With r2SCAN meta-GGA, we obtain for Zr2IrP (P21/m) an imaginary dielectric function ε2 (interband only) at 0.5 eV of 65, an imaginary dielectric function ε2 (interband only) at 0.75 eV of 35, an imaginary dielectric function ε2 (interband only) at 1 eV of 21, an imaginary dielectric function ε2 (interband only) at 1.25 eV of 21, an imaginary dielectric function ε2 (interband only) at 1.5 eV of 23 and an imaginary dielectric function ε2 (interband only) at 2 eV of 17.

Calculations on hexagonal Ba1 Ga1 Ge1 (P6₃/mmc) with r2SCAN meta-GGA yield an imaginary dielectric function ε2 (interband only) at 3 eV of 13 and an imaginary dielectric function ε2 (interband only) at 5 eV of 7.0.

With r2SCAN meta-GGA, we obtain for CaRhIrAs2 (I-4m2) an imaginary dielectric function ε2 (interband only) at 3 eV of 13 and an imaginary dielectric function ε2 (interband only) at 5 eV of 7.6.

With r2SCAN meta-GGA, we obtain for Hf3Pt2Al4 (C2/m) an imaginary dielectric function ε2 (interband only) at 3 eV of 13 and an imaginary dielectric function ε2 (interband only) at 5 eV of 11.

With r2SCAN meta-GGA, we obtain for CaIr4Sn6 (I-42m) an imaginary dielectric function ε2 (interband only) at 0.5 eV of 15, an imaginary dielectric function ε2 (interband only) at 0.75 eV of 5.5, an imaginary dielectric function ε2 (interband only) at 1 eV of 9.5, an imaginary dielectric function ε2 (interband only) at 1.25 eV of 11, an imaginary dielectric function ε2 (interband only) at 1.5 eV of 8.8 and an imaginary dielectric function ε2 (interband only) at 2 eV of 9.2.

Calculations on tetragonal In7 Si1 Sr2 (P-4m2) with r2SCAN meta-GGA yield an imaginary dielectric function ε2 (interband only) at 0.5 eV of 39, an imaginary dielectric function ε2 (interband only) at 0.75 eV of 36, an imaginary dielectric function ε2 (interband only) at 1 eV of 31, an imaginary dielectric function ε2 (interband only) at 1.25 eV of 20, an imaginary dielectric function ε2 (interband only) at 1.5 eV of 27 and an imaginary dielectric function ε2 (interband only) at 2 eV of 23.

With r2SCAN meta-GGA, we obtain for tetragonal Al1 Mn2 Ta1 (P4/mmm) an imaginary dielectric function ε2 (interband only) at 3 eV of 15 and an imaginary dielectric function ε2 (interband only) at 5 eV of 11.

With r2SCAN meta-GGA, we obtain for orthorhombic Rh5 Si4 Sr2 (Fmmm) an imaginary dielectric function ε2 (interband only) at 3 eV of 7.5 and an imaginary dielectric function ε2 (interband only) at 5 eV of 5.8.

With r2SCAN meta-GGA, we obtain for tetragonal Cr1 Pd3 Pt4 (I4/mmm) an imaginary dielectric function ε2 (interband only) at 3 eV of 12 and an imaginary dielectric function ε2 (interband only) at 5 eV of 4.8.

Calculations on rhombohedral Pd2 Te3 (R-3m) with r2SCAN+rVV10 yield an imaginary dielectric function ε2 (interband only) at 0.5 eV of 88, an imaginary dielectric function ε2 (interband only) at 0.75 eV of 79, an imaginary dielectric function ε2 (interband only) at 1 eV of 53, an imaginary dielectric function ε2 (interband only) at 1.25 eV of 36, an imaginary dielectric function ε2 (interband only) at 1.5 eV of 29 and an imaginary dielectric function ε2 (interband only) at 2 eV of 14.

Calculations on tetragonal Fe2 Ge2 U1 (I4/mmm) with r2SCAN meta-GGA yield an imaginary dielectric function ε2 (interband only) at 3 eV of 12 and an imaginary dielectric function ε2 (interband only) at 5 eV of 8.9.

With r2SCAN meta-GGA, we obtain for orthorhombic B2 Ni3 Sc1 (Imma) an imaginary dielectric function ε2 (interband only) at 3 eV of 12 and an imaginary dielectric function ε2 (interband only) at 5 eV of 8.6.